Computed values

| Compound | Case | Method | Remark | Result |
|---|---|---|---|---|
| bis(N,N'-diisopropylacetamidinato)nickel adsorbed on hydroxylated α-Al2O3(0001), with 15.3 bridging OH per nm² | undissociated, 0.73 molecules/nm² | r2SCAN+rVV10 | - | surface deformation energy 0.04 eV; adsorbate contribution to the deformation energy 0.11 eV; ΔE_int of the deformed adsorbate and slab -1.42 eV; adsorption energy contribution from nonlocal vdW correlation -0.90 eV |
| atomic F adsorbed on a free monolayer of MoS2, with one top S in 16 missing | adsorbate density 0.72 nm^-2 | r2SCAN+rVV10 | - | surface deformation energy 0.22 eV; ΔE_int of the deformed adsorbate and slab -4.72 eV; adsorption energy contribution from nonlocal vdW correlation -0.11 eV; adsorption-induced change in zero-point energy 0.06 eV; highest adsorbate harmonic frequency 422 cm^-1 |
| SF6 on H-terminated Si(111), all top-layer Si dangling bonds capped by H | undissociated, 0.87 molecules/nm² | r2SCAN+rVV10 | - | surface deformation energy 0.00 eV; adsorbate contribution to the deformation energy 0.00 eV; ΔE_int of the deformed adsorbate and slab -0.17 eV; adsorption energy contribution from nonlocal vdW correlation -0.14 eV |
| PH3 adsorbed on amorphous Si3N4 with 4.3 NH2 and 4.3 NH per nm² | coverage 0.86 per nm², intact | r2SCAN+rVV10 | one small patch, and a learned potential made the glass; the surface is metastable, as it has a lower form | surface deformation energy 0.01 eV; adsorbate contribution to the deformation energy 0.00 eV; ΔE_int of the deformed adsorbate and slab -0.35 eV; adsorption energy contribution from nonlocal vdW correlation -0.18 eV; adsorption-induced change in zero-point energy 0.05 eV; highest adsorbate harmonic frequency 2414 cm^-1 |
| HfCl4 on fluorinated r-SnO2(110) with terminal and bridging F densities of 4.7 and 4.7 nm⁻² | undissociated, 0.78 molecules/nm² | r2SCAN+rVV10 | partly dissociated, with a bond stretched by over 18%; a bond of the surface opens | surface deformation energy 2.88 eV; adsorbate contribution to the deformation energy 2.17 eV; ΔE_int of the deformed adsorbate and slab -6.48 eV; adsorption energy contribution from nonlocal vdW correlation -0.49 eV; adsorption-induced change in zero-point energy 0.03 eV; highest adsorbate harmonic frequency 380 cm^-1 |
| CH4 adsorbed on bare Ni(111) | coverage 1.20 per nm², intact | r2SCAN+rVV10 | - | surface deformation energy 0.00 eV; adsorbate contribution to the deformation energy 0.00 eV; ΔE_int of the deformed adsorbate and slab -0.17 eV; adsorption energy contribution from nonlocal vdW correlation -0.12 eV; adsorption-induced change in zero-point energy 0.01 eV; highest adsorbate harmonic frequency 3133 cm^-1 |
| OH on the chlorinated monoclinic HfO2 (-111) surface (Cl: 2.3 terminal, 6.9 bridging per nm²) | undissociated, 0.76 molecules/nm² | r2SCAN+rVV10 | a bond of the surface opens | surface deformation energy 4.85 eV; adsorbate contribution to the deformation energy 0.01 eV; ΔE_int of the deformed adsorbate and slab -6.89 eV; adsorption energy contribution from nonlocal vdW correlation -0.13 eV; adsorption-induced change in zero-point energy 0.15 eV; highest adsorbate harmonic frequency 3283 cm^-1 |
| aniline adsorbed on TiN(111), with a full layer of O in the places of the next N | undissociated, 1.08 molecules/nm² | r2SCAN+rVV10 | an idealized termination; a bond of the surface opens | surface deformation energy 1.70 eV; adsorbate contribution to the deformation energy 0.11 eV; ΔE_int of the deformed adsorbate and slab -2.73 eV; adsorption energy contribution from nonlocal vdW correlation -0.41 eV |
| atomic O adsorbed on bare anatase TiO2(101) | adsorbate density 0.86 nm^-2 | r2SCAN+rVV10 | - | surface deformation energy 1.50 eV; ΔE_int of the deformed adsorbate and slab -3.65 eV; adsorption energy contribution from nonlocal vdW correlation -0.12 eV; adsorption-induced change in zero-point energy 0.09 eV; highest adsorbate harmonic frequency 977 cm^-1 |
| Zr(NEtMe)4 adsorbed on bare Cu2O(111) | undissociated, 0.81 molecules/nm² | r2SCAN+rVV10 | the surface is metastable, as it has a lower form | surface deformation energy 0.95 eV; adsorbate contribution to the deformation energy 1.45 eV; ΔE_int of the deformed adsorbate and slab -5.72 eV; adsorption energy contribution from nonlocal vdW correlation -1.17 eV |
| HexSH adsorbed on Ru(0001), with a full layer of H in fcc hollows | undissociated, 0.99 molecules/nm² | r2SCAN+rVV10 | - | surface deformation energy 0.00 eV; adsorbate contribution to the deformation energy 0.01 eV; ΔE_int of the deformed adsorbate and slab -0.77 eV; adsorption energy contribution from nonlocal vdW correlation -0.60 eV |
| SiCl4 adsorbed on bare C(100)-(2×1), symmetric-dimer reconstruction | undissociated, 0.99 molecules/nm² | r2SCAN+rVV10 | a lower magnetic state wasn't used; at best metastable, as a reacted form is lower in r2SCAN+rVV10 | surface deformation energy 0.00 eV; adsorbate contribution to the deformation energy 0.00 eV; ΔE_int of the deformed adsorbate and slab -0.44 eV; adsorption energy contribution from nonlocal vdW correlation -0.35 eV; adsorption-induced change in zero-point energy 0.01 eV; highest adsorbate harmonic frequency 615 cm^-1 |